Calculated properties

| formula | symmetry | system | method | remark | result |
|---|---|---|---|---|---|
| rhombohedral perovskite AlBiO₃ | - | - | r2SCAN | - | electronic permittivity 5.43; lowest optical vibration at Γ 76 cm⁻¹; highest vibration at Γ, with the longitudinal shift 743 cm⁻¹ |
| ordered Sn₀.₁₂₅Ge₀.₈₇₅(3 1 0) slab | P-43m | - | r2SCAN+rVV10 | - | surface energy 1.2 J/m² |
| Sc₇MnY₈O₂₄ | P-1 | - | r2SCAN0 | - | calculated band gap 4.0 eV |
| GeSiS₃ | P2₁/c | - | DD-RSH-CAM with spin-orbit coupling | - | calculated excess of the least direct gap over the band gap by DD-RSH-CAM 0.00 eV |
| In₃AgSb₂Te₂(1 1 4) slab | P-4m2 | - | r2SCAN+rVV10 | - | semilocal ionisation energy 4.78 eV; semilocal electron affinity 4.53 eV |
| Ti4NbSiSb2 | I4/mcm | (100) surface | r2SCAN | - | adsorption energy of F by r2SCAN -3.051 eV |
| NiUGe(1 0 1) slab | Pnma | - | r2SCAN | - | adsorption energy of whole H2O in r2SCAN -0.80 eV |
| SnLa₂Sb | R-3m | - | r2SCAN | - | formation energy -1.1 eV per atom |
| ordered Hg₀.₂Cd₀.₈Se | R3m | - | the study of doping limits (r2SCAN, against HSE06's band edges) | - | n-type doping limit below the conduction-band bottom -0.64 eV; p-type doping limit above the valence-band top 0.00 eV |
| PtKGe₂ | Cmcm | - | r2SCAN | - | formation energy -0.4 eV per atom |
| TaBe₈Cd₃₁Te₄₀ | P1 | - | r2SCAN+rVV10 | the magnetic order is undecided | magnetic moment 0.0 μB per atom |
| In₃Os | P4₂/mnm | - | r2SCAN+rVV10 | - | formation energy 0.0 eV per atom |